First-principles data

Q: What does DFT-HSE06 give for Cu on Sn's site in rutile SnO2 (space group P42/mnm) (in its lowest form at each charge) (remark: the spin is unsure; the supercell may bias an open shell's anisotropy; not checked against measurements)?
A: The formation energy sensitivity to equibiaxial tensile strain in the (001) plane for the defect with charge 0, ∂E_form/∂ε is 62 meV/% and the strain derivative of the defect formation energy under uniaxial tension along [100], charge state 0 is 13 meV/%.

Task: estimate the RPBE on rescaled rev-vdW-DF2 geometries result for a single phosphorus atom substituted into the palladium lattice 3.9 Å beneath the (100) face (remark: the same calculation in rev-vdW-DF2 missed its lab check on pure metals).
Answer: substitution energy of P for Pd (P referenced to gas-phase PH3 minus 3/2 H2, Pd to solid Pd) -0.78 eV

Q: What does RPBE//rev-vdW-DF2 give for the reaction SiI3N(C(CH3)(NCH(CH3)2))(CH(CH3)2)* → SiI2N(C(CH3)(NCH(CH3)2))(CH(CH3)2)* + I* on Si-terminated NiSi2(111) (remark: not checked against measurements; a lower, chelated state may have been missed)?
A: The reaction energy at infinite separation of the adsorbed species is -0.66 eV.

Task: estimate the RPBE on r2SCAN+rVV10 geometries result for Ni adatom on suspended single-layer 1H-MoS2 with a single Re_Mo substitution (remark: not checked against measurements).
Answer: penetration barrier through the sheet from the landing site 3.25 eV